Calculated properties

Task: estimate the r2SCAN-D4/SMD//B3LYP-D4 result for the aqueous cleavage of the Hf-O bond of Hf(OH)3-OAl(OH)2(H2O) (a cluster model of doped or mixed HfO2) by F⁻ (with 3 extra explicit water molecules and 1 M etchant, route where the new group first attaches to the metal) (remark: this method missed its lab check; the metal has fewer neighbors than in many solids, so may react far more easily than its film; the metal may hold too few waters; ωB97M-V's barriers on metals are below measured ones; forms with a further bridge, which can be much lower, were left out).
Answer: Gibbs free energy barrier at 25 °C (largest rise from the reactants or any preceding minimum) 45.1 kJ mol⁻¹ and log10 of the pseudo-first-order Eyring rate constant per bond in s⁻¹ at 25 °C and 1 mol/L etchant 4.9

Q: What does PBE0-D3(BJ)/SMD//B3LYP-D4 give for In–N bond cleavage in In(NH2)2(NH3)-NHIn(NH2)2(NH3) (a cluster model of InN) by F⁻ in aqueous solution (with 3 extra explicit water molecules and 1 M etchant, route where the new group first attaches to the metal) (remark: this method missed its lab check; the metal has fewer neighbors than in many solids, so may react far more easily than its film; the metal may hold too few waters; ωB97M-V's barriers on metals are below measured ones; forms with a further bridge, which can be much lower, were left out)?
A: The Gibbs free energy barrier at 25 °C (largest rise from the reactants or any preceding minimum) is 52.9 kJ mol⁻¹ and the log10 of the pseudo-first-order Eyring rate constant per bond in s⁻¹ at 25 °C and 1 mol/L etchant is 3.5.

Q: What does r2SCAN-D4/SMD//B3LYP-D4 give for germanium–germanium bond cleavage of GeH(GeH3)(OH)–GeH3 by HF with H3O⁺ in water, modelling germanium (extra explicit H2O: 3, etchant: 1 M and preassociated, path: direct, adduct-free, not the lowest found) (remark: this method missed its lab check; the vibrations don't confirm a saddle; ωB97M-V's barriers for Ge and SiGe are far above those from measured etch rates)?
A: The Gibbs free energy barrier at 25 °C (largest rise from the reactants or any preceding minimum) is 153.3 kJ mol⁻¹.

Task: estimate the LC-ωPBE-D3(BJ)/SMD//B3LYP-D4 result for Sc–O bond cleavage in the scandium silicate cluster model Sc(OH)2(H2O)–OSi(OH)3 by HF with H3O⁺ in aqueous solution (3 additional explicit water molecules, 1 M preassociated etchant, incoming ligand binds to the metal first) (remark: this method missed its lab check; the metal has fewer neighbors than in many solids, so may react far more easily than its film; the metal may hold too few waters; ωB97M-V's barriers on metals are below measured ones; forms with a further bridge, which can be much lower, were left out).
Answer: Gibbs free energy barrier at 25 °C (largest rise from the reactants or any preceding minimum) 52.7 kJ mol⁻¹ and log₁₀(k_TST/s⁻¹) per bond (25 °C, [preassociated etchant] = 1 M) 3.6

Task: estimate the ωB97M-V/SMD//B3LYP-D4 result for the aqueous cleavage of the Si-O bond of Si(OH)3-OSn(OH)3 (a cluster model of a silicate of Sn) by acid hydrolysis with H3O⁺ (3 further explicit waters, etchant at 1 mol/L, an alternative to the lowest path found, associative path) (remark: this method missed its lab check; the metal has fewer neighbors than in many solids, so may react far more easily than its film; the metal may hold too few waters; forms with a further bridge, which can be much lower, were left out).
Answer: Gibbs free energy barrier at 25 °C (largest rise from the reactants or any preceding minimum) 64.5 kJ mol⁻¹

Task: estimate the ωB97M-V/SMD//B3LYP-D4 result for acid attack by aqueous H3O⁺ on the silicon nitride model cluster Si(OH)3-NHSi(NH2)3 with hydrolysis of its Si–N bond (explicit solvation by 3 further H2O, 1 mol dm⁻³ etchant, by an associative mechanism) (remark: this method missed its lab check; ωB97M-V's Si-N barriers are far below those from measured etch rates).
Answer: Gibbs free energy barrier at 25 °C (largest rise from the reactants or any preceding minimum) 52.7 kJ mol⁻¹, log10 of the pseudo-first-order Eyring rate constant per bond in s⁻¹ at 25 °C and 1 mol/L etchant 3.6 and common logarithm of the per-bond second-order rate constant k2 in L mol⁻¹ s⁻¹ (Eyring theory, 25 °C, infinite dilution) 7.6

Q: What does ωB97M-V/SMD//B3LYP-D4 give for the rupture of the Si–O linkage of Si(OH)2F-OH by H3PO4 acting together with H3O⁺ in water (extra explicit H2O: 3, etchant: 1 mol/L, preassociated, mechanism: associative) (remark: this method missed its lab check)?
A: The Gibbs free energy barrier at 25 °C (largest rise from the reactants or any preceding minimum) is 48.0 kJ mol⁻¹ and the log₁₀(k_TST/s⁻¹) per bond (25 °C, [preassociated etchant] = 1 M) is 4.4.

Task: estimate the ωB97M-V/SMD//B3LYP-D4 result for rupture of the silicon–carbon bond of the low-k organosilicate model compound Si(OH)3-CH3 by the HF2⁻ anion in an aqueous medium (adduct-free direct alternative to the lowest reaction path identified, at 1 M etchant with 2 more explicit waters) (remark: this method missed its lab check).
Answer: Gibbs free energy barrier at 25 °C (largest rise from the reactants or any preceding minimum) 161.2 kJ mol⁻¹